Simulation summary

When Ti6IrBi (Pm-3) (+1% biaxial strain in the (001) plane) is calculated with r2SCAN meta-GGA (remark: without LO-TO splitting), the highest zone-center phonon frequency is 315 cm-1. When Pb3MgSe2Te2 (R3m) is calculated with DFT (PBEsol) (remark: without LO-TO splitting), the highest zone-center phonon frequency is 209 cm-1. When Al3PAs2 (I-4m2, No. 119) is calculated with PET-MAD-S 1.6 (machine-learned potential) (remark: without LO-TO splitting), the highest zone-center phonon frequency is 428 cm-1. We ran r2SCAN meta-GGA on ordered Ga0.5Al0.5O (R-3m, No. 166) (-1.2% uniaxial strain along [1-100]) (remark: without LO-TO splitting) and found that its highest zone-center phonon frequency is 730 cm-1. We ran r2SCAN meta-GGA on CaCd2Sb2 (P-3m1) (at 2 GPa) (remark: without LO-TO splitting) and found that its highest zone-center phonon frequency is 177 cm-1. When Zn3AuPt2 (P4/mmm, No. 123) (at 4.5 GPa) is calculated with HSE06 hybrid DFT (remark: without LO-TO splitting), the highest zone-center phonon frequency is 221 cm-1. When F (C2/m) (at 4.5 GPa) is calculated with rVV10 (remark: without LO-TO splitting), the highest zone-center phonon frequency is 886 cm-1. When BaGaH5 (P21) is calculated with r2SCAN meta-GGA (remark: without LO-TO splitting), the highest zone-center phonon frequency is 1978 cm-1. We ran r2SCAN meta-GGA on Ti3N (Cmmm, No. 65) (on the lattice of Ti3O) (remark: without LO-TO splitting) and found that its highest zone-center phonon frequency is 706 cm-1. We ran HSE12s on TiNiCuAl (F-43m) (+0.5% biaxial strain in the (001) plane) (remark: without LO-TO splitting) and found that its highest zone-center phonon frequency is 314 cm-1. We ran r2SCAN meta-GGA on Al7As2Sb5 (R3m, No. 160) (remark: without LO-TO splitting) and found that its highest zone-center phonon frequency is 366 cm-1. When Ti3Co (Immm) (+1.5% shear strain between [100] and [001]) is calculated with CHGNet 0.3.0 (machine-learned potential) (remark: without LO-TO splitting), the highest zone-center phonon frequency is 198 cm-1. We ran PET-MAD-S 1.6 (machine-learned potential) on ordered Sn0.4Ge0.2Si0.4 (R-3m, No. 166) (remark: without LO-TO splitting) and found that its highest zone-center phonon frequency is 414 cm-1. When GaZn2Mo (P4/mmm, No. 123) is calculated with BLYP (remark: without LO-TO splitting), the highest zone-center phonon frequency is 212 cm-1. When SnIn2MgO6 (R3, No. 146) (+0.5% uniaxial strain along [1-100]) is calculated with DFT (PBEsol) (remark: without LO-TO splitting), the highest zone-center phonon frequency is 609 cm-1. We ran r2SCAN meta-GGA on Fe3WSi2 (P4/mmm, No. 123) (+1.5% uniaxial strain along [100]) (remark: without LO-TO splitting) and found that its highest zone-center phonon frequency is 469 cm-1.